Computed values

[r²SCAN+rVV10] bare W(110), Si2Cl6 adsorbed on a full inhibitor layer of aniline (bound by aniline → C6H6N* + ½ H2; 2.0 per nm²), less one molecule per cell,, 1.48 nm² cell (remark: a better pose may have been missed): closest approach of the molecule's Cl to any surface W atom = 3.34 Å, height of the precursor Si atom above the topmost heavy atom of the undisturbed layer = 2.1 Å, sum of the Bader net atomic charges over the adsorbed molecule = -0.14 e